Calculated properties

We ran r2SCAN meta-GGA on B on Si's site next to In on Si's site in diamond cubic Si (space group Fd-3m) (net spin 1 μB at charge -1 and 0 μB at charge -2) (remark: the pair isn't bound at some charges; such energies were too low in their lab check) and found that its vertical optical emission energy, conduction band to defect, charge -1 before capture is 0.18 eV, its vertical photoionisation energy for electron release from charge state -2 is 0.38 eV, its E_em for hole capture at q = -2 (vertical, if radiative) is 0.39 eV and its E_abs for hole photoemission to the valence band from q = -1 (vertical) is 0.59 eV. We ran HISS on amorphous indium zinc oxide (1:2 In:Zn) with one O replaced by N (at an O site originally bonded to Zn at 1.96 Å, In at 2.22 Å, In at 2.23 Å, In at 2.26 Å) (remark: a learned potential made the glass; not checked against measurements, and a related check on crystals missed; one site in one model) and found that its (1+/1−) thermodynamic transition level below the conduction band edge is 1.31 eV and its (1+/1−) thermodynamic transition level above the valence band edge is 1.58 eV. When the etch step (*Ge)3GeCl + H(g) → (*Ge)2GeHCl + *Ge• (H• breaking the Ge-Ge back bond) on Ge(111) covered by 1 ML Cl (one per top Ge atom) (1.25 nm² cell) is calculated with transition-state theory on RPBE//r2SCAN+rVV10 (remark: r2SCAN+rVV10 missed its lab check on barriers; semilocal DFT tends to lower or remove radicals' barriers; the saddle may be that of another motion), the log10 of the rate per empty site in s⁻¹ for gas-phase reactant at 1 Torr crossing the barrier at 25 °C is -1.5, the log10 of the rate per empty site in s⁻¹ for gas-phase reactant at 1 Torr crossing the barrier at 250 °C is 1.3 and the log10 of the rate per empty site in s⁻¹ for gas-phase reactant at 1 Torr crossing the barrier at 600 °C is 2.9. When the reaction MoO2Br2* + Si* → MoO2Br* + SiBr* on Si-terminated hexagonal MoSi2(10-11) is calculated with harmonic transition-state theory on rev-vdW-DF2 (remark: this method missed its lab check on barriers), the common logarithm of the rate constant of the forward reaction in s⁻¹ per site, at 200 °C and unit coverages is 3.7, the common logarithm of the rate constant of the forward reaction in s⁻¹ per site, at 300 °C and unit coverages is 5.3, the common logarithm of the rate constant of the forward reaction in s⁻¹ per site, at 400 °C and unit coverages is 6.3 and the log10 of the backward rate constant in site⁻¹ s⁻¹ at 300 °C and unit coverages is 2.6. We ran LC-ωPBE on a Si dangling bond (backed by three C) near the interface of SiO2 on 4H-SiC(1-100) (0.2 Å into the 4H-SiC from interface 1, total charge 0, reaction: Si• + H2 → Si-H + H) (remark: one path at one site in one model; a doubtful saddle; no saddle lies above both ends; the same calculation in HSE06 missed its lab check) and found that its ΔE_TS vs. DB⁰ + H2(g) is 0.94 eV. When TiF4(a) → TiF3(a) + F(a) on Si-terminated C54-TiSi2(111) with 8.8 atoms/nm² of predeposited Si (1.36 nm² cell) is calculated with harmonic transition-state theory on rev-vdW-DF2 (remark: this method missed its lab check on clean surfaces' barriers; DFT didn't follow the whole path; the saddle is mainly another motion than the bond's breaking), the log10(k_f/s⁻¹) at 200 °C is 5.6, the log10(k_f/s⁻¹) at 300 °C is 6.6, the log10(k_f/s⁻¹) at 400 °C is 7.4, the log10 of the backward rate constant in site⁻¹ s⁻¹ at 300 °C and unit coverages is 6.7 and the log10 of the reactive sticking coefficient at 300 °C is -6.6. When erbium-doped HfO2, monoclinic P21/c polymorph, 6.25% cation-site substitution, 1.56% of O sites vacant as compensation (clamped to the polar phase's (111) plane at +2% biaxial strain, in its own lowest orientation, one quasi-random Hf30Er2O63 cell) is calculated with DFT (PBEsol) (remark: not checked against measurements), the short lattice constant of the pseudocubic cell is 4.957 Å, the pseudocubic lattice parameter b_pc, with a_pc ≤ b_pc ≤ c_pc is 5.116 Å and the longest pseudocubic lattice parameter is 5.307 Å. When the reaction Ti(C6H6)2(g) + Al(C2H5)3(g) → TiAl(s) + 3/2 C6H6(g) + 9/2 C2H4(g) is calculated with optB88-vdW//rev-vdW-DF2 (remark: this method missed its lab check, putting depositions too far uphill), the E_elec(products) − E_elec(reactants) is 2.29 eV, the Δ_rG at 200 °C, p_i = 1 bar for every gas is -0.63 eV, the Δ_rG at 300 °C, p_i = 1 bar for every gas is -1.19 eV and the Δ_rG at 400 °C, p_i = 1 bar for every gas is -1.75 eV.